compound & case & functional & remark & step formation energy per length (extrapolated to an isolated step from terraces 7.8 to 15.6 Å wide) [meV/Å] \\
\hline
MoSi2 & [1-10]-oriented step edge on the (110) face, C11b, no reconstruction, single-height step & RPBE on rescaled PBEsol geometries & the same calculation in r2SCAN+rVV10 missed its lab check; not converged with the slab's thickness or the k-mesh & 43.6 \\